{"formula": "SnSi2Ge3", "sg": "P3m1", "case": "neutral Ge vacancy (next to 4 Si), 24-atom cell", "xc": "GGA-PBE", "electronic DOS in a window of about ±0.4 eV centered on the Fermi energy [states/eV per atom]": 0.230}
{"formula": "monoclinic B2NAs", "sg": "Pm", "xc": "GGA-PBEsol", "electronic DOS in a window of about ±0.4 eV centered on the Fermi energy [states/eV per atom]": 0.139}
{"formula": "ZnGa2S4", "case": "sheet", "xc": "HSEsol", "ionization potential (IP) [eV]": 5.87}
{"formula": "orthorhombic TiGeSi", "sg": "F222", "case": "(110) face, 6.3-Å-thick slab", "xc": "DFT-LDA", "remark": "doubtful: it includes the strain energy of another functional's geometry", "specific surface energy [J/m^2]": 1.88}